monoclinic ZrSn₂S₂Se₄ (Cm) by HLE17 → calculated E_gap 0.67 eV
tetragonal Ti₅Se₄ (I4/m), (001) surface, t_film = 3.4 Å by DFT-r2SCAN (remark: doubtful: the gap is so narrow that the bands may be crossed or inverted) → calculated E_gap 0.08 eV
tetragonal Co₄Pd₄PtNi₄ (I4/m) by DFT-PBEsol → average volume per atom 12.2 Å³/atom
tetragonal SrPdGe₃ (I4mm), point defect Cd_Pd, site fraction 1/5 by DFT-r2SCAN → a-axis length 4.543 Å, c 10.27 Å, mean distance between the dopant and its 5 nearest neighbours 2.700 Å, change in average atomic volume 2.500 %
cubic K₂ZrTaO₆ (Fm3̄m), point defect Sn_Zr, site fraction 1/4 by DFT-PBEsol → N(E) within ~0.4 eV of EF 0.489 states/eV per atom
rhombohedral Ba₃W₂O₉ (R3̄m), point defect Ca_Ba (site 1 of 2), site fraction 1/12 by OFR2 → calculated largest gap near EF 2.833 eV, calculated electronic gap between occupied and empty levels 2.833 eV
orthorhombic Pt₂Ni₃CuAl₆ (Amm2), point defect Mn_Pt (next to 8 Al, 1 Cu, 1 Ni and 4 Pt), site fraction 1/4 by DFT-r2SCAN → N(E) within ~0.4 eV of EF 0.311 states/eV per atom
ZrSc7Pt4Zn2 (Cm), middle pair by PET-MAD-S 1.6 (machine-learned potential) → pair interaction energy E_int (negative values indicate attraction) -0.098 eV
orthorhombic ZrIBr₂ (Ama2) by DFT-r2SCAN (remark: doubtful: the cell's symmetry or starting geometry may have kept it from a lower structure) → N(E) within ~0.4 eV of EF 0.524 states/eV per atom
tetragonal Ti₂MoNi₉ (P4/mmm), point defect Fe_Ni (site 3 of 4), site fraction 1/36 by DFT-PBEsol → N(E) within ~0.4 eV of EF 0.964 states/eV per atom
monoclinic Sc₆Ir₃RhCu₂ (Cm) by DFT-PBEsol → average volume per atom 16.3 Å³/atom
spinel Ni₂GeO₄, point defect Sc_Ni, site fraction 1/8 by PBEsol+DMFT → largest long-lived d-shell local moment in the paramagnetic state 1.886 μ_B, instantaneous d-shell moment (maximum over sites) 1.921 μ_B
BaCuCrTe3 (P21/m) by PBEsol+SOC → maximum local spin moment 3.125 μ_B, maximum on-site orbital magnetic moment (absolute value) 0.026 μ_B
trigonal MgZn₂N₂ (P3̄m1), (101̄1) surface, t_film = 7.7 Å by DFT-PBEsol → CBM depth below vacuum 3.65 eV
tetragonal WRh₂ (I4₁/amd), (001) surface, t_film = 11.5 Å by SG4 (remark: doubtful: it includes the strain energy of another functional's geometry) → surface formation energy 3.58 J m-2
orthorhombic B₈N₃P₄As (Pmm2) by DFT (LDA) (remark: doubtful: it includes the strain energy of another functional's geometry) → ΔHf -0.35 eV atom⁻¹
Ti4Rh5Al (P4/mmm), (110) surface, 4.1 Å film by BEEF-vdW → work function Φ 4.43 eV
BeH2 (I-42d), neutral Be vacancy, 48-atom cell by r2SCAN+D4 → calculated largest gap near EF 4.482 eV, calculated electronic gap between occupied and empty levels 4.482 eV
orthorhombic TiVO₄ (C222₁), (110) surface, t_film = 4.6 Å by DFT-r2SCAN → maximum local spin moment 0.799 μ_B
tetragonal InGa₅As₆ (P4̄m2), neutral point defect V_Ga (site 3 of 3), simulation box of 24 atoms by DFT-PBEsol → mean outward displacement of first-shell atoms from the defect site -0.204 Å, maximum host-atom displacement Δr_max 0.383 Å
monoclinic Li₃Ag₂O₄ (C2/m) by DFT-PBEsol → ΔHf -1.05 eV atom⁻¹
orthorhombic TaTi₃C₄ (Cmmm), point defect Mn_Ti (site 1 of 2), site fraction 1/12 by DFT-HSE06 (remark: doubtful: it includes the strain energy of another functional's geometry) → substitutional energy 3.74 eV
monoclinic Cu₂HgSiSSe₃ (Cm), (010) surface, t_film = 12.0 Å by DFT (LDA) → surface formation energy 0.72 J m-2
tetragonal TiWCr₂N₂ (P4mm), (110) surface, t_film = 4.1 Å by DFT-r2SCAN → work function Φ 3.98 eV
orthorhombic VW₂Si₆ (C222) by PET-OMAD-S (machine-learned potential) (remark: without LO-TO splitting) → ω_max(Γ) 433 cm⁻¹
tetragonal BaMg₂AgSi (I4mm), (100) surface, t_film = 9.1 Å by vdW-DF2 → work function Φ 3.45 eV
tetragonal FrNa₂AsS₄ (I4̄2m), (100) surface, t_film = 3.6 Å by DFT-HSE06 → CBM depth below vacuum 2.98 eV
cubic Mo₆NiRh (Pm3̄) by DFT-r2SCAN → compression modulus 271 GPa
KLi2As (R-3m) by PET-OMat-S (machine-learned potential) (remark: without LO-TO splitting) → ω_max(Γ) 419 cm⁻¹
BaAgSi (P63/mmc), (11-20) surface, 8.7 Å film by DFT-HSE06 → N(E) within ~0.2 eV of EF 0.695 states/eV per atom
Ti2CN (P-1), neutral C vacancy (site 1 of 2), 24-atom cell, from the pure elements by DFT (LDA) (remark: doubtful: it includes the strain energy of another functional's geometry) → ΔEf 1.06 eV
trigonal CaMnF₆ (P312), point defect Bi_Ca, site fraction 1/6 by vdW-DF (remark: doubtful: it includes the strain energy of another functional's geometry) → substitutional energy 5.66 eV